Calculations on a Ga atom (bonded to 4 O; 2.81 Å from the defect) at interstitial H (charge -1; as H on metal; nearest metals Ga at 1.6 Å, Ga at 2.0 Å, Ga at 2.8 Å, Zn at 3.3 Å and In at 3.4 Å) in low-density amorphous structure of InGaZnO$_4$ at 4.75 grams per cubic centimetre with r2SCAN (remark: not checked against measurements; a learned potential made the glass; usually not the lowest form at this charge; without the cell's charged background, about 0.2 eV higher per unit of positive charge; with the core hole its sign may differ) yield an initial-state Ga 1s binding-energy shift (relative to its element's mean in the defect-free film) of 0.09 eV and an initial-state Ga 1s binding-energy shift (relative to the same atom without the defect) of -0.02 eV.